Interstitial H in HfZrO4 (Pc) (an ordered alloy, in its lowest form at each charge) was studied in HSE06 (remark: not checked against measurements), where its change in formation energy at a hydrostatic volume change of -1.5% (charge -1, Fermi level at the valence band top) equals 60 meV, its change in formation energy at a hydrostatic volume change of +1.5% (charge -1, Fermi level at the valence band top) equals -52 meV, its change in formation energy at -2% biaxial strain in the (001) plane (charge -1, Fermi level at the valence band top) equals -5 meV, its change in formation energy at +2% biaxial strain in the (001) plane (charge -1, Fermi level at the valence band top) equals -41 meV, its change in formation energy at -1% strain under uniaxial stress along [100] (charge -1, Fermi level at the valence band top) equals -46 meV and its change in formation energy at +1% strain under uniaxial stress along [100] (charge -1, Fermi level at the valence band top) equals 42 meV. An O–P defect pair (OC–PSi) in 4H-carborundum (P6_3mc, hexagonal) (in its lowest form at each charge) was studied in HSE06 (remark: not checked against measurements), where its change in formation energy at a hydrostatic volume change of -1.5% (charge +1, Fermi level at the valence band top) equals 12 meV, its change in formation energy at a hydrostatic volume change of +1.5% (charge +1, Fermi level at the valence band top) equals -13 meV, its change in formation energy at -2% biaxial strain in the (001) plane (charge +1, Fermi level at the valence band top) equals 201 meV, its change in formation energy at +2% biaxial strain in the (001) plane (charge +1, Fermi level at the valence band top) equals -97 meV, its change in formation energy at -1% strain under uniaxial stress along [100] in the most favourable orientation (charge +1, Fermi level at the valence band top) equals -15 meV and its change in formation energy at +1% strain under uniaxial stress along [100] in the most favourable orientation (charge +1, Fermi level at the valence band top) equals -60 meV. Within HSE06, O on N's site next to O on N's site in β-Si3N4 (P63/m) (in its lowest form at each charge) (remark: the pair may not be bound; not checked against measurements) is found to have a change in formation energy at a hydrostatic volume change of -1.5% (charge +2, Fermi level at the valence band top) of -51 meV, a change in formation energy at a hydrostatic volume change of +1.5% (charge +2, Fermi level at the valence band top) of 45 meV, a change in formation energy at -2% biaxial strain in the (001) plane (charge +2, Fermi level at the valence band top) of -155 meV, a change in formation energy at +2% biaxial strain in the (001) plane (charge +2, Fermi level at the valence band top) of 85 meV, a change in formation energy at -1% strain under uniaxial stress along [100] in the most favourable orientation (charge +2, Fermi level at the valence band top) of -15 meV and a change in formation energy at +1% strain under uniaxial stress along [100] in the most favourable orientation (charge +2, Fermi level at the valence band top) of 18 meV. Within HSE06, a Re-on-Ga substitution (ReGa) in GaN (gallium mononitride) (in its lowest form at each charge) (remark: not checked against measurements) is found to have a change in formation energy at a hydrostatic volume change of -1.5% (charge +2, Fermi level at the valence band top) of 102 meV, a change in formation energy at a hydrostatic volume change of +1.5% (charge +2, Fermi level at the valence band top) of -98 meV, a change in formation energy at -2% biaxial strain in the (001) plane (charge +2, Fermi level at the valence band top) of 379 meV, a change in formation energy at +2% biaxial strain in the (001) plane (charge +2, Fermi level at the valence band top) of -100 meV, a change in formation energy at -1% strain under uniaxial stress along [100] in the most favourable orientation (charge +2, Fermi level at the valence band top) of 138 meV and a change in formation energy at +1% strain under uniaxial stress along [100] in the most favourable orientation (charge +2, Fermi level at the valence band top) of 8 meV. Within HSE06, an As–H defect pair (As_Ga–H_i) in GaAs (gallium monoarsenide) (in its lowest form at each charge) is found to have a change in formation energy at a hydrostatic volume change of -1.5% (charge -1, Fermi level at the valence band top) of 94 meV, a change in formation energy at a hydrostatic volume change of +1.5% (charge -1, Fermi level at the valence band top) of -96 meV, a change in formation energy at -2% biaxial strain in the (001) plane in the most favourable orientation (charge -1, Fermi level at the valence band top) of 29 meV, a change in formation energy at +2% biaxial strain in the (001) plane in the most favourable orientation (charge -1, Fermi level at the valence band top) of -314 meV, a change in formation energy at -1% strain under uniaxial stress along [110] in the most favourable orientation (charge -1, Fermi level at the valence band top) of -35 meV and a change in formation energy at +1% strain under uniaxial stress along [110] in the most favourable orientation (charge -1, Fermi level at the valence band top) of -79 meV. A P-on-Si substitution (PSi) in zircon-type hafnium(IV) silicate (in its lowest form at each charge) was studied in HSE06 (remark: not checked against measurements), where its change in formation energy at a hydrostatic volume change of -1.5% (charge +1, Fermi level at the valence band top) equals -36 meV, its change in formation energy at a hydrostatic volume change of +1.5% (charge +1, Fermi level at the valence band top) equals 35 meV, its change in formation energy at -2% biaxial strain in the (001) plane (charge +1, Fermi level at the valence band top) equals -9 meV, its change in formation energy at +2% biaxial strain in the (001) plane (charge +1, Fermi level at the valence band top) equals -17 meV, its change in formation energy at -1% strain under uniaxial stress along [100] in the most favourable orientation (charge +1, Fermi level at the valence band top) equals 1 meV and its change in formation energy at +1% strain under uniaxial stress along [100] in the most favourable orientation (charge +1, Fermi level at the valence band top) equals -3 meV. C on O's site next to F on O's site in beta-Ga2O3 (C2/m) (in its lowest form at each charge) was studied in HSE06 (remark: not checked against measurements), where its change in formation energy at a hydrostatic volume change of -1.5% (charge +1, Fermi level at the valence band top) equals 128 meV, its change in formation energy at a hydrostatic volume change of +1.5% (charge +1, Fermi level at the valence band top) equals -129 meV, its change in formation energy at -2% biaxial strain in the (001) plane (charge +1, Fermi level at the valence band top) equals 571 meV, its change in formation energy at +2% biaxial strain in the (001) plane (charge +1, Fermi level at the valence band top) equals -459 meV, its change in formation energy at -1% strain under uniaxial stress along [100] (charge +1, Fermi level at the valence band top) equals 92 meV and its change in formation energy at +1% strain under uniaxial stress along [100] (charge +1, Fermi level at the valence band top) equals -86 meV. Within PBEsol, a Zr-on-Al substitution (ZrAl) in θ-copper dialuminide (I4/mcm, tetragonal) (remark: not checked against measurements) is found to have a change in formation energy at a hydrostatic volume change of -1.5% of 62 meV, a change in formation energy at a hydrostatic volume change of +1.5% of -57 meV, a change in formation energy at -2% biaxial strain in the (001) plane of -24 meV, a change in formation energy at +2% biaxial strain in the (001) plane of 47 meV, a change in formation energy at -1% strain under uniaxial stress along [100] of -11 meV and a change in formation energy at +1% strain under uniaxial stress along [100] of 10 meV. Within HSE06, a Sc-on-Ti substitution (ScTi) in anatase titanium(IV) oxide (in its lowest form at each charge) (remark: not checked against measurements) is found to have a change in formation energy at a hydrostatic volume change of -1.5% (charge -1, Fermi level at the valence band top) of 123 meV, a change in formation energy at -2% biaxial strain in the (001) plane (charge -1, Fermi level at the valence band top) of 251 meV and a change in formation energy at -1% strain under uniaxial stress along [100] (charge -1, Fermi level at the valence band top) of 53 meV. A Be-on-In substitution (BeIn) in bixbyite indium sesquioxide (Ia-3, cubic) (in its lowest form at each charge) was studied in HSE06 (remark: not checked against measurements), where its change in formation energy at a hydrostatic volume change of -1.5% (charge -1, Fermi level at the valence band top) equals -100 meV, its change in formation energy at a hydrostatic volume change of +1.5% (charge -1, Fermi level at the valence band top) equals 85 meV, its change in formation energy at -2% biaxial strain in the (001) plane in the most favourable orientation (charge -1, Fermi level at the valence band top) equals -256 meV, its change in formation energy at +2% biaxial strain in the (001) plane in the most favourable orientation (charge -1, Fermi level at the valence band top) equals 18 meV, its change in formation energy at -1% strain under uniaxial stress along [110] in the most favourable orientation (charge -1, Fermi level at the valence band top) equals -98 meV and its change in formation energy at +1% strain under uniaxial stress along [110] in the most favourable orientation (charge -1, Fermi level at the valence band top) equals -34 meV. Interstitial O next to interstitial O in α-quartz SiO2 (P3221) (in its lowest form at each charge) was studied in HSE06 (remark: the supercell may bias an open shell's anisotropy; depends on the cell's size; not checked against measurements), where its change in formation energy at a hydrostatic volume change of -1.5% (charge 0) equals 129 meV, its change in formation energy at a hydrostatic volume change of +1.5% (charge 0) equals -118 meV, its change in formation energy at -2% biaxial strain in the (001) plane (charge 0) equals 360 meV, its change in formation energy at -1% strain under uniaxial stress along [100] in the most favourable orientation (charge 0) equals 49 meV and its change in formation energy at +1% strain under uniaxial stress along [100] in the most favourable orientation (charge 0) equals -98 meV. Within HSE06, a C interstitial defect (C_i) in AlN (aluminium nitride) (in its lowest form at each charge) (remark: the spin is unsure; not checked against measurements) is found to have a change in formation energy at a hydrostatic volume change of -1.5% (charge 0) of 262 meV, a change in formation energy at a hydrostatic volume change of +1.5% (charge 0) of -257 meV, a change in formation energy at -2% biaxial strain in the (001) plane (charge 0) of 395 meV, a change in formation energy at +2% biaxial strain in the (001) plane (charge 0) of -540 meV, a change in formation energy at -1% strain under uniaxial stress along [100] in the most favourable orientation (charge 0) of 53 meV and a change in formation energy at +1% strain under uniaxial stress along [100] in the most favourable orientation (charge 0) of -108 meV. A Ru substitutional (RuC) in cubic diamond (carbon) (in its lowest form at each charge) was studied in HSE06, where its change in formation energy at a hydrostatic volume change of -1.5% (charge -1, Fermi level at the valence band top) equals 564 meV, its change in formation energy at a hydrostatic volume change of +1.5% (charge -1, Fermi level at the valence band top) equals -551 meV, its change in formation energy at -2% biaxial strain in the (001) plane in the most favourable orientation (charge -1, Fermi level at the valence band top) equals 1160 meV, its change in formation energy at +2% biaxial strain in the (001) plane in the most favourable orientation (charge -1, Fermi level at the valence band top) equals -1584 meV, its change in formation energy at -1% strain under uniaxial stress along [110] in the most favourable orientation (charge -1, Fermi level at the valence band top) equals 243 meV and its change in formation energy at +1% strain under uniaxial stress along [110] in the most favourable orientation (charge -1, Fermi level at the valence band top) equals -424 meV. Al on Si's site next to As on Si's site in diamond cubic Si (Fd-3m) (in its lowest form at each charge) was studied in HSE06, where its change in formation energy at a hydrostatic volume change of -1.5% (charge 0) equals 64 meV, its change in formation energy at a hydrostatic volume change of +1.5% (charge 0) equals -64 meV, its change in formation energy at -2% biaxial strain in the (001) plane in the most favourable orientation (charge 0) equals 102 meV, its change in formation energy at +2% biaxial strain in the (001) plane in the most favourable orientation (charge 0) equals -112 meV, its change in formation energy at -1% strain under uniaxial stress along [110] in the most favourable orientation (charge 0) equals 22 meV and its change in formation energy at +1% strain under uniaxial stress along [110] in the most favourable orientation (charge 0) equals -28 meV. A H interstitial defect (H_i) in monoclinic hafnium dioxide (in its lowest form at each charge) was studied in HSE06 (remark: not checked against measurements), where its change in formation energy at a hydrostatic volume change of -1.5% (charge +1, Fermi level at the valence band top) equals 2 meV, its change in formation energy at a hydrostatic volume change of +1.5% (charge +1, Fermi level at the valence band top) equals -26 meV, its change in formation energy at -2% biaxial strain in the (001) plane (charge +1, Fermi level at the valence band top) equals 40 meV, its change in formation energy at +2% biaxial strain in the (001) plane (charge +1, Fermi level at the valence band top) equals -72 meV, its change in formation energy at -1% strain under uniaxial stress along [100] (charge +1, Fermi level at the valence band top) equals -23 meV and its change in formation energy at +1% strain under uniaxial stress along [100] (charge +1, Fermi level at the valence band top) equals 16 meV. Se on O's site in monoclinic ZrO2 (P21/c) (in its lowest form at each charge) was studied in HSE06 (remark: not checked against measurements), where its change in formation energy at a hydrostatic volume change of -1.5% (charge +2, Fermi level at the valence band top) equals 223 meV, its change in formation energy at a hydrostatic volume change of +1.5% (charge +2, Fermi level at the valence band top) equals -241 meV, its change in formation energy at -2% biaxial strain in the (001) plane (charge +2, Fermi level at the valence band top) equals 279 meV, its change in formation energy at +2% biaxial strain in the (001) plane (charge +2, Fermi level at the valence band top) equals -402 meV, its change in formation energy at -1% strain under uniaxial stress along [100] (charge +2, Fermi level at the valence band top) equals 83 meV and its change in formation energy at +1% strain under uniaxial stress along [100] (charge +2, Fermi level at the valence band top) equals -88 meV. Within PBEsol, an In-on-Si substitution (InSi) in C11b moly disilicide (remark: not checked against measurements) is found to have a change in formation energy at a hydrostatic volume change of -1.5% of 179 meV, a change in formation energy at a hydrostatic volume change of +1.5% of -173 meV, a change in formation energy at -2% biaxial strain in the (001) plane of 250 meV, a change in formation energy at +2% biaxial strain in the (001) plane of -218 meV, a change in formation energy at -1% strain under uniaxial stress along [100] of 40 meV and a change in formation energy at +1% strain under uniaxial stress along [100] of -46 meV. Within HSE06, a Cr-on-Si substitution (CrSi) in zinc-blende SiGe (an ordered alloy, in its lowest form at each charge) (remark: not checked against measurements) is found to have a change in formation energy at a hydrostatic volume change of -1.5% (charge -1, Fermi level at the valence band top) of 44 meV, a change in formation energy at a hydrostatic volume change of +1.5% (charge -1, Fermi level at the valence band top) of -47 meV, a change in formation energy at -2% biaxial strain in the (001) plane in the most favourable orientation (charge -1, Fermi level at the valence band top) of -191 meV, a change in formation energy at +2% biaxial strain in the (001) plane in the most favourable orientation (charge -1, Fermi level at the valence band top) of -355 meV, a change in formation energy at -1% strain under uniaxial stress along [110] in the most favourable orientation (charge -1, Fermi level at the valence band top) of -85 meV and a change in formation energy at +1% strain under uniaxial stress along [110] in the most favourable orientation (charge -1, Fermi level at the valence band top) of -130 meV. Ag on Rh's site in Rh (Fm-3m) was studied in PBEsol (remark: this method missed its lab check), where its change in formation energy at a hydrostatic volume change of -1.5% equals 78 meV, its change in formation energy at a hydrostatic volume change of +1.5% equals -78 meV, its change in formation energy at -2% biaxial strain in the (111) plane equals 140 meV, its change in formation energy at +2% biaxial strain in the (111) plane equals -167 meV, its change in formation energy at -1% strain under uniaxial stress along [100] equals 18 meV and its change in formation energy at +1% strain under uniaxial stress along [100] equals -22 meV. A Li–vacancy defect pair (LiZn–VO) in monoclinic InGaZnO4 (indium gallium zinc oxide) (P2/m, monoclinic) (with its cations ordered, in its lowest form at each charge) was studied in HSE06 (remark: not checked against measurements), where its change in formation energy at a hydrostatic volume change of -1.5% (charge +1, Fermi level at the valence band top) equals -22 meV, its change in formation energy at a hydrostatic volume change of +1.5% (charge +1, Fermi level at the valence band top) equals -2 meV, its change in formation energy at -2% biaxial strain in the (001) plane (charge +1, Fermi level at the valence band top) equals -16 meV, its change in formation energy at +2% biaxial strain in the (001) plane (charge +1, Fermi level at the valence band top) equals -49 meV, its change in formation energy at -1% strain under uniaxial stress along [100] (charge +1, Fermi level at the valence band top) equals 12 meV and its change in formation energy at +1% strain under uniaxial stress along [100] (charge +1, Fermi level at the valence band top) equals -18 meV. Interstitial H next to interstitial H in cubic Y2O3 (Ia-3) (in its lowest form at each charge) was studied in HSE06 (remark: not checked against measurements), where its change in formation energy at a hydrostatic volume change of -1.5% (charge 0) equals 75 meV, its change in formation energy at a hydrostatic volume change of +1.5% (charge 0) equals -74 meV, its change in formation energy at -2% biaxial strain in the (001) plane in the most favourable orientation (charge 0) equals 40 meV, its change in formation energy at +2% biaxial strain in the (001) plane in the most favourable orientation (charge 0) equals -115 meV, its change in formation energy at -1% strain under uniaxial stress along [110] in the most favourable orientation (charge 0) equals 2 meV and its change in formation energy at +1% strain under uniaxial stress along [110] in the most favourable orientation (charge 0) equals -46 meV. Within HSE06, a N–H defect pair (N_P–H_i) in InP (indium monophosphide) (in its lowest form at each charge) is found to have a change in formation energy at a hydrostatic volume change of -1.5% (charge 0) of -43 meV, a change in formation energy at -2% biaxial strain in the (001) plane in the most favourable orientation (charge 0) of -71 meV, a change in formation energy at -1% strain under uniaxial stress along [110] in the most favourable orientation (charge 0) of -49 meV and a change in formation energy at +1% strain under uniaxial stress along [110] in the most favourable orientation (charge 0) of -26 meV. An Au substitutional (AuNi) in Ni (nickel) was studied in RPBE (remark: this method missed its lab check), where its change in formation energy at a hydrostatic volume change of -1.5% equals 135 meV, its change in formation energy at a hydrostatic volume change of +1.5% equals -128 meV, its change in formation energy at -2% biaxial strain in the (111) plane equals 268 meV, its change in formation energy at +2% biaxial strain in the (111) plane equals -235 meV, its change in formation energy at -1% strain under uniaxial stress along [100] equals 26 meV and its change in formation energy at +1% strain under uniaxial stress along [100] equals -25 meV. A Cl-on-C substitution (ClC) in cubic titanium(IV) carbide was studied in PBEsol (remark: not checked against measurements), where its change in formation energy at a hydrostatic volume change of -1.5% equals 248 meV, its change in formation energy at a hydrostatic volume change of +1.5% equals -243 meV, its change in formation energy at -2% biaxial strain in the (001) plane equals 554 meV, its change in formation energy at +2% biaxial strain in the (001) plane equals -463 meV, its change in formation energy at -1% strain under uniaxial stress along [100] equals 111 meV and its change in formation energy at +1% strain under uniaxial stress along [100] equals -98 meV. Within HSE06, a Sb substitutional (SbGe) in Ge (germanium) (in its lowest form at each charge) is found to have a change in formation energy at a hydrostatic volume change of -1.5% (charge +1, Fermi level at the valence band top) of 85 meV, a change in formation energy at a hydrostatic volume change of +1.5% (charge +1, Fermi level at the valence band top) of -82 meV, a change in formation energy at -2% biaxial strain in the (001) plane (charge +1, Fermi level at the valence band top) of 248 meV, a change in formation energy at +2% biaxial strain in the (001) plane (charge +1, Fermi level at the valence band top) of 36 meV, a change in formation energy at -1% strain under uniaxial stress along [110] (charge +1, Fermi level at the valence band top) of 104 meV and a change in formation energy at +1% strain under uniaxial stress along [110] (charge +1, Fermi level at the valence band top) of 8 meV. A Mg–H defect pair (Mg_Al–H_i) in theta-aluminium oxide (C2/m, monoclinic) (in its lowest form at each charge) was studied in HSE06 (remark: not checked against measurements), where its change in formation energy at a hydrostatic volume change of -1.5% (charge 0) equals 129 meV, its change in formation energy at a hydrostatic volume change of +1.5% (charge 0) equals -128 meV, its change in formation energy at -2% biaxial strain in the (001) plane (charge 0) equals 345 meV, its change in formation energy at +2% biaxial strain in the (001) plane (charge 0) equals -324 meV, its change in formation energy at -1% strain under uniaxial stress along [100] (charge 0) equals 64 meV and its change in formation energy at +1% strain under uniaxial stress along [100] (charge 0) equals -62 meV. Within PBEsol, a P-on-Ti substitution (PTi) in C54 titanium disilicide (Fddd, orthorhombic) (remark: not checked against measurements) is found to have a change in formation energy at a hydrostatic volume change of -1.5% of 55 meV, a change in formation energy at a hydrostatic volume change of +1.5% of -59 meV, a change in formation energy at -2% biaxial strain in the (001) plane of 67 meV, a change in formation energy at +2% biaxial strain in the (001) plane of -136 meV, a change in formation energy at -1% strain under uniaxial stress along [100] of -44 meV and a change in formation energy at +1% strain under uniaxial stress along [100] of 29 meV. A Pt substitutional (PtAg) in Ag (metallic silver) was studied in PBEsol (remark: this method missed its lab check), where its change in formation energy at a hydrostatic volume change of -1.5% equals -28 meV, its change in formation energy at a hydrostatic volume change of +1.5% equals 28 meV, its change in formation energy at -2% biaxial strain in the (111) plane equals -14 meV, its change in formation energy at +2% biaxial strain in the (111) plane equals 67 meV, its change in formation energy at -1% strain under uniaxial stress along [100] equals -1 meV and its change in formation energy at +1% strain under uniaxial stress along [100] equals 5 meV. A Cu-on-La substitution (CuLa) in A-lanthanum(III) oxide (in its lowest form at each charge) was studied in HSE06 (remark: the supercell may bias an open shell's anisotropy; not checked against measurements), where its change in formation energy at a hydrostatic volume change of -1.5% (charge -1, Fermi level at the valence band top) equals -45 meV, its change in formation energy at a hydrostatic volume change of +1.5% (charge -1, Fermi level at the valence band top) equals 28 meV, its change in formation energy at +2% biaxial strain in the (001) plane (charge -1, Fermi level at the valence band top) equals -220 meV, its change in formation energy at -1% strain under uniaxial stress along [100] in the most favourable orientation (charge -1, Fermi level at the valence band top) equals -50 meV and its change in formation energy at +1% strain under uniaxial stress along [100] in the most favourable orientation (charge -1, Fermi level at the valence band top) equals -67 meV. Within HSE06, a vacancy of O in cubic Sc2O3 (Ia-3) (in its lowest form at each charge) (remark: not checked against measurements) is found to have a change in formation energy at a hydrostatic volume change of -1.5% (charge +2, Fermi level at the valence band top) of 51 meV, a change in formation energy at a hydrostatic volume change of +1.5% (charge +2, Fermi level at the valence band top) of -57 meV, a change in formation energy at -2% biaxial strain in the (001) plane in the most favourable orientation (charge +2, Fermi level at the valence band top) of 168 meV, a change in formation energy at +2% biaxial strain in the (001) plane in the most favourable orientation (charge +2, Fermi level at the valence band top) of 60 meV, a change in formation energy at -1% strain under uniaxial stress along [110] in the most favourable orientation (charge +2, Fermi level at the valence band top) of 9 meV and a change in formation energy at +1% strain under uniaxial stress along [110] in the most favourable orientation (charge +2, Fermi level at the valence band top) of -15 meV. A Cl–H defect pair (Cl_O–H_i) in cuprite dicopper oxide (in its lowest form at each charge) was studied in HSE06 (remark: not checked against measurements), where its change in formation energy at a hydrostatic volume change of -1.5% (charge 0) equals 109 meV, its change in formation energy at a hydrostatic volume change of +1.5% (charge 0) equals -122 meV, its change in formation energy at -2% biaxial strain in the (001) plane in the most favourable orientation (charge 0) equals 36 meV, its change in formation energy at +2% biaxial strain in the (001) plane in the most favourable orientation (charge 0) equals -58 meV, its change in formation energy at -1% strain under uniaxial stress along [110] in the most favourable orientation (charge 0) equals -32 meV and its change in formation energy at +1% strain under uniaxial stress along [110] in the most favourable orientation (charge 0) equals -49 meV. An O–O defect pair (ON–ON) in sinoite (disilicon dinitride oxide) (in its lowest form at each charge) was studied in HSE06 (remark: not checked against measurements), where its change in formation energy at a hydrostatic volume change of -1.5% (charge -2, Fermi level at the valence band top) equals 146 meV, its change in formation energy at a hydrostatic volume change of +1.5% (charge -2, Fermi level at the valence band top) equals -135 meV, its change in formation energy at -2% biaxial strain in the (001) plane (charge -2, Fermi level at the valence band top) equals 210 meV, its change in formation energy at +2% biaxial strain in the (001) plane (charge -2, Fermi level at the valence band top) equals -212 meV, its change in formation energy at -1% strain under uniaxial stress along [100] (charge -2, Fermi level at the valence band top) equals -6 meV and its change in formation energy at +1% strain under uniaxial stress along [100] (charge -2, Fermi level at the valence band top) equals -10 meV.